Calculated properties

According to r²SCAN, the (100) surface of GdPtSb in F-43m (ending in half a plane of Pt over GdSb) has an outward displacement of the outermost Pt atoms relative to the slab centre of -0.61 Å. At the r²SCAN level, the (100) surface of spinel tricobalt tetrasulfide (Co termination above 2 S and, on the other side, 2 S termination above 2 Co) shows a mean specific surface energy of 0.95 J/m^2 and a mean tensile surface stress τ (in-plane average) of -0.4 N/m. At the r²SCAN level, a neutral oxygen-site vacancy in Sr3GeO5 in I4cm (site 8c at 0.14 0.64 0.89, O-rich) shows a formation energy before geometry optimization of 4.88 eV and a total moment difference (final − initial) of 0.0 Bohr magnetons. According to r²SCAN, the (001) surface of MgIr3Ga2 in P4/mmm (ending in Mg over Ir and, on the other side, ending in Ir over Ga) has a mean specific surface energy of 2.24 J/m^2 and a mean tensile surface stress τ (in-plane average) of 1.3 N/m. According to r²SCAN, the (10-1) surface of Ca3Si2P4 in P21/c (ending in Si over SiP, from the bulk band edges) has an electron affinity (EA) of 3.11 eV. According to r2SCAN+rVV10 with HSE06 band edges, interstitial H in Na3Tm2InSe6 in C2/m (in the growth that favours it most) has a formation energy (E_F = E_g/2) of 1.51 eV. According to r2SCAN with HSE06 band edges, an oxygen-site vacancy in Sr2RhSbO6 in P21/c (site 4e at 0.25 0.72 0.46) (remark: further charges may be stable) has a zero-phonon line (ZPL) for hole capture at q = -1 of 1.72 eV, an E_rel (h⁺ capture at q = -1) of 0.26 eV, an avg. phonon energy (h⁺ capture at q = -1) of 57 meV, a lower bound on the HR factor for hole capture at charge -1 of 4.7, a classical barrier for nonradiative hole capture in charge state -1 of 2.01 eV and a vertical emission energy for radiative hole capture by the -1 state of 1.46 eV. At the r2SCAN+U level, a random alloy of Sr2V0.5Mn0.5O4 in I4/mmm shows an enthalpy of formation of -2.88 eV atom⁻¹. At the r2SCAN with HSE06 band edges level, a native sulfur interstitial in wittichenite (BiCu3S3) (remark: further charges may be stable) shows an unpaired-electron count n_unp at a net charge of 0 of 0.00, an unpaired-electron count n_unp at a net charge of -1 of 1 and an unpaired-electron count n_unp at a net charge of -2 of 0.00. According to r²SCAN, the (011) surface of Gd5Y3O12 in I212121 (ending in GdO3 over GdY, GdO3 and GdO2, from the bulk band edges) has an ionisation energy of 4.78 eV. At the r²SCAN level, the (11-1) surface of lanarkite-type dilead molybdate (Pb termination above O) shows an outward displacement of the outermost Pb atoms relative to the slab centre of 0.10 Å. According to r²SCAN, the (10-11) surface of Y4Rh9Ge5 in R-3m (half a layer of Y termination above Rh, Y and Rh) has a WF of 3.43 eV. At the r2SCAN with HSE06 band edges level, antisite indium on the bismuth sublattice in Bi2In4S9 in P-3c1 (in the growth that favours it most) (remark: further charges may be stable) shows a ΔE_f(q = 0) with the Fermi energy at the VBM of -0.04 eV, a ΔE_f(q = -1) with the Fermi energy at the VBM of 2.05 eV and a ΔE_f(q = -2) with the Fermi energy at the VBM of 4.19 eV. At the r2SCAN with HSE06 band edges level, a dysprosium-for-thallium substitution in Li5TlO4 in P42/nmc shows an emission FWHM at 300 K for electron capture in charge state +1 of 0.65 eV. According to r2SCAN+rVV10, the (100) surface of Ba2O in P4/nmm (Ba2O termination above Ba2O) has a surface energy per unit area of 0.36 J/m^2. At the r2SCAN+U level, the (001) surface of Sr2MoO4 in Pbca (half a layer of O termination above O, Sr2Mo, O, 2 O and O) shows a surface energy per unit area of 1.06 J/m^2. At the r2SCAN+rVV10 level, the (01-12) surface of CuSbS3 in R-3 (S termination above Sb, from the bulk band edges) shows an ionisation energy of 5.38 eV. At the r2SCAN with HSE06 band edges level, an antimony-for-tin substitution in copper magnesium tin sulfide in I-42m (in the growth that favours it most) shows a formation energy (E_F = E_g/2) of 1.06 eV. At the r2SCAN+rVV10 with HSE06 band edges level, a selenium-site vacancy in Cu3Ga3Te4Se2 in C2 (site 2a at 0 0.25 0, in the growth that favours it most) (remark: further charges may be stable) shows a ΔE_f(q = 0) with the Fermi energy at the VBM of 1.89 eV and a ΔE_f(q = -2) with the Fermi energy at the VBM of 3.58 eV. At the HSE level, the (111) surface of C9H7NaO7 in P-1 (H termination above H (out of HO), NaC2, O (out of HO) and O, from the bulk band edges) shows an electron affinity (EA) of 2.38 eV. According to HSE, the (10-1) surface of YAgSn2Se4 in P2/m (half a layer of AgSnSe2 termination above YSnSe2, from the bulk band edges) has an ionisation energy of 5.00 eV. At the r²SCAN level, the (111) surface of TbCu4In in F-43m (ending in In over Cu) shows a WF of 4.64 eV. According to r²SCAN, Co migration by the interstitial mechanism in CaF2 in Fm-3m (fluorite-type, charge +1, unpaired electrons: 2) has a 3D migration barrier of 1.79 eV. At the r2SCAN+rVV10 level, AuBi3 in P21/m shows an E_exf of 44.7 meV Å⁻², an energy of exfoliation of 218 meV atom⁻¹, an exfoliation energy E_exf with the layer frozen at its bulk geometry of 56.2 meV Å⁻², a single-layer electronic density of states at the Fermi energy of 0.47 per eV per atom and a monolayer work function of 3.68 eV. According to r2SCAN with HSE06 band edges, a magnesium-for-aluminum substitution in strontium aluminate in P63 (site 6c at 0.02 0.34 0.7, in the growth that favours it most) has a formation energy (E_F = E_g/2) of 0.90 eV. At the r²SCAN level, a lanthanum–magnesium defect pair (La_Hf–Mg_Hf) in monoclinic hafnium oxide (remark: the host may rearrange around La_Hf–Mg_Hf(-1)) shows a metastable (−/2−) level relative to the valence band maximum of 0.97 eV. At the r²SCAN level, the (110) surface of VIr3 in Pm-3m (half a layer of Ir termination above VIr) shows a WF of 4.61 eV. At the r²SCAN level, Ta as a dilute alloying solute in La5Ru3Al2 in I213 (remark: it replaces Al) shows a heat of solution ΔH_sol at the solubility limit of 1.80 eV and a solute-induced volume change of 7.7 Å³ per solute atom. According to r²SCAN, the (110) surface of Mg2InPN4 in Pmn21 (In termination above N) has an outward displacement of the outermost In atoms relative to the slab centre of -0.26 Å. At the r²SCAN level, a randomly substituted solid solution of Ag2.667Cu0.333PSe4 in Pmn21 shows an average nearest-neighbor distance d(Cu–Se) of 2.44 Å and an average nearest-neighbor distance d(Ag–Se) of 2.68 Å. At the r²SCAN level, the (010) surface of Ga2Ge2O7 in C2/m (Ga termination above 2 O, from the bulk band edges) shows an ionisation energy of 8.64 eV. According to r²SCAN, the (100) surface of CsCl-type CaPd in Pm-3m (ending in half a plane of Pd over Ca) has an outward displacement of the outermost Pd atoms relative to the slab centre of -0.43 Å.